First-principles data

At the r2SCAN level, the strontium calcium phosphide SrCaP$_{2}$ [P$\bar{6}$2m] shows a κ$_{L}$ along a at 300 K (BTE, r2SCAN) of 5.10 W/(m·K), a b-axis κ$_{l}$ at T = 300 K obtained by solving the BTE with the r²SCAN functional of 5.10 W/(m·K), a lattice thermal conductivity along [001] at 300 K obtained by solving the BTE with r2SCAN force constants of 5.54 W/(m·K), a Λ$_{50}$ at 300 K (phonon BTE, r2SCAN) of 34.4 nm, an isotropic average of the lattice thermal conductivity tensor at 300 K without isotopic disorder (phonon Boltzmann equation, r2SCAN meta-GGA) of 5.30 W/(m·K) and a four-phonon contribution to the total scattering rate of heat-carrying phonons at 300 K (BTE, r2SCAN) of 5.0 %.
At the r2SCAN+rVV10 level, the silver magnesium aluminum telluride AgMgAlTe$_{3}$ [Cm] shows a κ$_{L}$ along a at 300 K (BTE, r2SCAN) of 1.96 W/(m·K), a b-axis κ$_{l}$ at T = 300 K obtained by solving the BTE with the r²SCAN functional of 2.80 W/(m·K), a lattice thermal conductivity along [001] at 300 K obtained by solving the BTE with r2SCAN force constants of 1.94 W/(m·K), a Λ$_{50}$ at 300 K (phonon BTE, r2SCAN) of 78.8 nm, an isotropic average of the lattice thermal conductivity tensor at 300 K without isotopic disorder (phonon Boltzmann equation, r2SCAN meta-GGA) of 2.22 W/(m·K) and a four-phonon contribution to the total scattering rate of heat-carrying phonons at 300 K (BTE, r2SCAN) of 25.0 %.
According to r2SCAN, the yttrium cobalt oxide Y$_{3}$CoO$_{6}$ [Cmc2$_{1}$] (remark: without scattering by spins) has a κ$_{L}$ along a at 300 K (BTE, r2SCAN) of 3.37 W/(m·K), a b-axis κ$_{l}$ at T = 300 K obtained by solving the BTE with the r²SCAN functional of 2.91 W/(m·K), a lattice thermal conductivity along [001] at 300 K obtained by solving the BTE with r2SCAN force constants of 4.87 W/(m·K), an isotropic average of the lattice thermal conductivity tensor at 300 K without isotopic disorder (phonon Boltzmann equation, r2SCAN meta-GGA) of 3.72 W/(m·K) and a κ$_{L}$ along the highest-κ direction at 300 K (r2SCAN, BTE) of 4.87 W/(m·K).
At the r2SCAN+rVV10 level, the potassium platinum selenide K$_{2}$PtSe$_{2}$ [Immm] shows a κ$_{L}$ along a at 300 K (BTE, r2SCAN) of 6.17 W/(m·K), a b-axis κ$_{l}$ at T = 300 K obtained by solving the BTE with the r²SCAN functional of 1.68 W/(m·K), a lattice thermal conductivity along [001] at 300 K obtained by solving the BTE with r2SCAN force constants of 1.73 W/(m·K), a Λ$_{50}$ at 300 K (phonon BTE, r2SCAN) of 25.6 nm, an isotropic average of the lattice thermal conductivity tensor at 300 K without isotopic disorder (phonon Boltzmann equation, r2SCAN meta-GGA) of 3.22 W/(m·K) and a four-phonon contribution to the total scattering rate of heat-carrying phonons at 300 K (BTE, r2SCAN) of 10.4 %.